DFT results

Calculations on the band of the torsion of OH bonded to Mo (mixed with the bend of OH bonded to Mo; the higher in wavenumber of 2 such; one mode per cell) at the reacting site after the step O-MoCl3(OH)* + H2O → O-MoCl2(OH)2* + HCl (earlier: MoCl5 binds at O-H and loses Cl as HCl, then H2O replaces the grafted group's Cl with OH, releasing HCl) on (101)-oriented alpha-cristobalite SiO2 with 4.9 Q3 Si-OH surface sites per nm² (1.6 nm² cell) with PBEsol (remark: not checked against measurements; the product may have lower forms; less sure, as it couples to atoms that were held) yield an out-of-plane IR intensity per cell of 29 km/mol.

Calculations on the band of the bend of CH bonded to two C and Hf (mixed with the C-C stretch of CH bonded to two C and Hf; C-C stretch of CH3 bonded to C; the highest in wavenumber of 5 such; one mode per cell) at the reacting site after the step N-H* + Hf(MeCp)2Me(OMe) → N-Hf(MeCp)2(OMe)* + CH4 on β-phase Si3N4 (0001) surface with areal densities of 6.0 NH2/nm² and 6.0 NH/nm² (1.5 nm² cell) with rev-vdW-DF2 (remark: not checked against measurements; the product may have lower forms) yield an out-of-plane IR intensity per cell of 0.6 km/mol.

Calculations on the band of the Si-H stretch of SiH bonded to three Si (5 modes per cell) at the reacting site before the step Si-H* + MoOCl4 → Si-MoOCl3* + HCl on H-saturated Si(100)-2×1 (two H per dimer, one on each Si) (1.2 nm² cell) with rev-vdW-DF2 (remark: not checked against measurements) yield an out-of-plane IR intensity per cell of 86 km/mol.

Calculations on the band of the bend of OH bonded to Ga (mixed with the bend of OH bonded to two Zn; the higher in wavenumber of 2 such; one mode per cell) at the reacting site after the step O-H* + AlMe3 → O-AlMe2* + CH4 on a-InGaZnO4 surface at a coverage of 6.9 OH/nm² (1.2 nm² cell) with rev-vdW-DF2 (remark: not checked against measurements; one small patch, and a learned potential made the glass; the product may have lower forms) yield an out-of-plane IR intensity per cell of 2.2 km/mol.

With PBEsol, we obtain for the band of the antisymmetric deformation of CH3 bonded to N (mixed with the umbrella of CH3 bonded to N; the higher in wavenumber of 2 such; 15 modes per cell) at the reacting site after the step Ti(NMe2)4 → Ti(NMe2)3* + NMe2* on O/Ru(0001) at θ = 1/4 ML, hcp hollow sites, (2×2) (1.0 nm² cell) (remark: not checked against measurements; the product may have lower forms) an out-of-plane IR intensity per cell of 18 km/mol.